Computed values

1. gas-phase ligand-exchange reaction Si(OCH$_3$)$_4$ + SiH$_3$N(CH$_3$)$_2$ → Si(N(CH$_3$)$_2$)(OCH$_3$)$_3$ + SiH$_3$OCH$_3$: ωB97X-D3(BJ) reaction entropy change ΔS at 298 K and a pressure of 1 bar 4.4 J/(mol K), reaction zero-point energy change ΔE$_{ZPE}$ 0.0 kJ/mol
2. the gas-phase reaction CoCp(CO)2 + Si(OH)(OSiH3)3 → Co(OH)(CO)2 + Si(OSiH3)3(cyclo[CHCHCHCHCH]), second reactant: a molecular model of a lone silanol; surface modeled: silica: ωB97X-D3(BJ) reaction entropy change ΔS at 298 K and a pressure of 1 bar 22.6 J/(mol K), reaction zero-point energy change ΔE$_{ZPE}$ -11.3 kJ/mol
3. the gas-phase abstraction MoF6 + GeH3 → MoF5 + GeH3F: ωB97X-D3(BJ) reaction entropy change ΔS at 298 K and a pressure of 1 bar 35.7 J/(mol K), reaction zero-point energy change ΔE$_{ZPE}$ 4.7 kJ/mol
4. gas-phase abstraction Pt(MeCp)(CH3)3 + F → Pt(MeCp)(CH2)(CH3)2 + HF: ωB97X-D3(BJ) reaction entropy change ΔS at 298 K and a pressure of 1 bar 20.0 J/(mol K), reaction zero-point energy change ΔE$_{ZPE}$ -12.3 kJ/mol
5. Sn(CH$_3$)$_4$ + HBr → Sn(CH$_3$)$_3$Br + CH$_4$ (gas-phase protonolysis): ωB97X-D3(BJ) reaction entropy change ΔS at 298 K and a pressure of 1 bar 1.4 J/(mol K), reaction zero-point energy change ΔE$_{ZPE}$ 10.2 kJ/mol
6. the gas-phase protolysis WO(CH3O)3Cl + CH3OH → WO(CH3O)4 + HCl: ωB97X-D3(BJ) reaction entropy change ΔS at 298 K and a pressure of 1 bar -32.2 J/(mol K), reaction zero-point energy change ΔE$_{ZPE}$ -11.4 kJ/mol
7. the gas-phase ligand exchange MoI4 + SiCl4 → MoClI3 + SiCl3I: ωB97X-D3(BJ) reaction entropy change ΔS at 298 K and a pressure of 1 bar 29.8 J/(mol K), reaction zero-point energy change ΔE$_{ZPE}$ -0.6 kJ/mol
8. vapor-phase conversion of MoH$_2$(O)Cl$_2$ and AlH$_3$ into MoH$_3$(O)Cl and AlH$_2$Cl by exchange of ligands: ωB97X-D3(BJ) reaction entropy change ΔS at 298 K and a pressure of 1 bar 15.1 J/(mol K), reaction zero-point energy change ΔE$_{ZPE}$ 4.6 kJ/mol